Compound	Symmetry	System	Functional	Remark	Result
bare In0.5Ga0.5As(110)	-	F atom (bonded to Ga of the surface) of reacted XeF2 (split into Xe (with no bond to the surface), F (on Ga) and F (on As)), coverage 0.69 per nm²	r²SCAN+rVV10	the alloy is an ordered stand-in; other products may be lower	interatomic distance of the F-Ga bond (adsorbate to substrate) 1.78 angstrom; vertical distance above the highest heavy atom of the adsorbate-free surface 1.0 angstrom
cobalt aluminide	Pm3̄m	tensile axis ∥ [100], all other σij = 0	PBEsol	the same calculation in r2SCAN missed its lab check; in r2SCAN an instability sets in before the peak	ideal tensile strength (ITS, first local maximum in true stress) 46.2 GPa
V_Ge center in the near-interface region of SiO₂-on-Si₀.₅Ge₀.₅(001) with Si₀.₅Ge₀.₅ strained in plane to Si	-	6.2 Å deep in Si₀.₅Ge₀.₅ from interface 2, site coordinated by 2 Ge and 2 Si	HSE06	one site in one model; one charge is only metastable; not converged with the cell's size; this method missed its lab check	vertical CTL from q = +1 to q = 0 with respect to the Si₀.₅Ge₀.₅ VBM -0.02 eV; energy gained by relaxing the defect in charge state 0 from the geometry of charge state +1 0.29 eV; configuration-coordinate difference ΔQ between the +1 and 0 charge states 8.9 amu^½ Å
aluminum nitride	-	(Nᵢ–B_Al) defect complex, charge +1, spin 1, about Cs symmetry, nucleus: Al with 4 N at 1.84 to 2.02 Å, 2.02 Å from the atom with the most spin	HSE06	the ground state is unsure	quadrupole coupling constant CQ(²⁷Al) 19.0 MHz; EFG asymmetry (Vxx − Vyy)/Vzz 0.21; spin-up minus spin-down electron count in the atom's Voronoi cell 0.021 electrons; spin-up minus spin-down s occupation in the atom's PAW sphere 0.001 electrons; net p-electron spin within the atom's projector augmented-wave sphere 0.003 electrons; Nd↑ − Nd↓ in the atom's PAW sphere 0.008 electrons
amorphous In-Ga mixed oxide with a molar In-to-Ga ratio of 1:2	-	O atom (bonded to 1 In and 2 Ga at 1.83 to 2.06 Å), quenched, defect-free, sample ID 8	r²SCAN with semicore states	such values missed their lab check; a learned potential made the glass	C_Q(¹⁷O) 5.30 MHz
α-cristobalite SiO₂(101) surface with 4.9 single silanol groups per nm²	-	band of the O-H stretch of hydrogen-bonded OH bonded to Si (one mode per cell) at the reacting site before the step O-HfCl3* + HCOOH → O-HfCl2(O2CH)* + HCl (earlier: HfCl4 binds at O-H and loses Cl as HCl), cell covering 1.6 square nanometres	rev-vdW-DF2	not checked against measurements	IR band intensity per simulation cell (electric field along the surface normal) 120 km/mol
bare Ir(111)	-	N atom (in C2H6N; bonded to 2 C, and to Ir of the surface) of the adsorbed product of the step Ta(NMe2)5 → Ta(NMe2)4* + NMe2*, coverage 0.98 per nm²	r²SCAN+rVV10	the product may have lower forms	internuclear distance of the nitrogen-carbon bond 1.44 angstrom; interatomic distance of the N-Ir bond (adsorbate to substrate) 1.97 angstrom; vertical distance above the highest heavy atom of the adsorbate-free surface 2.1 angstrom
CH₃C(CH)CH₃(ads) → CH₃C(C)CH₃(ads) + H(ads) on RuAl(110) with mixed Al/Ru termination	-	-	optB88-vdW//rev-vdW-DF2	the same calculation in rev-vdW-DF2 missed its lab check	intrinsic activation energy of the surface step, from the adsorbed reactant 0.32 eV